First-principles data

compound & symmetry & case & theory & remark & formation energy [eV per atom] & measured \\
\hline
Li2GeZrSe4 & P2/m & - & HSE & - & -1.15 & - \\
beryllium cadmium sulfide BeCd4S5 & I-4 & - & HSE & - & -0.80 & - \\
Mg3La4Ge & P4/mmm & - & PET-MAD-S 1.6 (machine-learned potential) & - & -0.33 & - \\
Hf2Zr4Sn2Ge & Amm2 & - & GGA-PBEsol & - & -0.64 & - \\
Ba3Ca3As4P2 & R32 & - & HSE & - & -1.20 & - \\
Mn-Ru-Co-Ga compound MnRuCoGa & F-43m & - & GGA-PBEsol & - & -0.18 & - \\
Cs2Ru4AsP3 & Amm2 & - & SevenNet-0 (machine-learned potential) & - & -0.59 & - \\
Nb-Mn-Pd compound Nb2MnPd & P4/mmm & - & r²SCAN & - & -0.09 & - \\
chromium diboride & R-3m & - & TM & doubtful: it includes the strain energy of another functional's geometry & -0.44 & CrB2 (hexagonal, P6/mmm): formation enthalpy = -129.8 kJ/mol, or -0.4484 eV/atom \\
Ge4SeTe2S & Cm & - & rVV10 & - & -0.20 & - \\
Ir-In-Ga compound Ir5InGa4 & P4/mmm & - & r2SCAN+SOC & doubtful: it includes the strain energy of another functional's geometry & -0.37 & - \\
TaPt2S3Se3 & Cm & ultrathin sheet, 1L & HSE06+D3(BJ) & doubtful: it includes the strain energy of another functional's geometry & -0.44 & - \\
Ir-Co-Au compound Ir10CoAu & C2/m & - & GGA-PBEsol & - & 0.15 & - \\
yttrium aluminum carbide Y6Al2C & Fm-3m & - & PET-OMat-S (machine-learned potential) & - & -0.34 & - \\
La-Ru-Cu compound La3Ru2Cu4 & C2/m & - & GGA-PBEsol & - & -0.06 & - \\
Y-Pd compound Y3Pd2 & P4/mbm & - & r²SCAN & - & -0.75 & - \\
Co-Pt-Al compound CoPt3Al4 & R3 & - & r2SCAN+rVV10 & - & -0.87 & - \\
MgCuInTe3 & Cm & - & MS0 & doubtful: it includes the strain energy of another functional's geometry & -0.49 & - \\
Ba2LaRuO6 & Fm-3m & - & HSE & not the ground state; doubtful: it includes the strain energy of another functional's geometry & -2.46 & - \\
Sb5As3Se12 & Pm & - & r2SCAN+rVV10 & doubtful: it includes the strain energy of another functional's geometry & -0.21 & - \\
carlfriesite (CaTe3O8) & - & - & DFT-LDA & doubtful: it includes the strain energy of another functional's geometry & -1.82 & - \\
Ba-La-Zn compound BaLaZn4 & P6/mmm & - & HSE & - & -0.30 & - \\
Ti-Mo compound TiMo3 & Cmmm & - & r²SCAN & - & -0.06 & - \\
discandium trisulfide & C2/c & - & r2SCAN+D3(BJ) & - & -2.28 & Sc2S3 (Fddd): formation enthalpy = -1171.5 kJ/mol (298 K) \\
rubidium scandium telluride RbScTe2 & P6_3/mmc & - & GGA-PBEsol & - & -1.24 & - \\
Cs-Rb-Sn-Bi compound CsRb3Sn4Bi4 & Cm & - & GGA-PBEsol & - & -0.28 & - \\
Lu-Pt compound Lu2Pt & Pnma & - & r2SCAN+SOC & doubtful: it includes the strain energy of another functional's geometry & -1.07 & - \\
Y3Ru2Ni & P4/mmm & - & r²SCAN & - & -0.36 & - \\
Ta-Nb-Ru-Co compound TaNbRu3Co3 & P-4m2 & - & DFT-LDA & doubtful: it includes the strain energy of another functional's geometry & -0.20 & - \\
rhodium copper selenide RhCuSe4 & P2/m & - & TM & doubtful: it includes the strain energy of another functional's geometry & -0.26 & - \\
barium scandium arsenide BaSc2As2 & I4/mmm & - & PET-OMat-S (machine-learned potential) & - & -1.06 & - \\
Mg3Zn3Se4O2 & R32 & - & PBEsol+D3 & - & -0.92 & - \\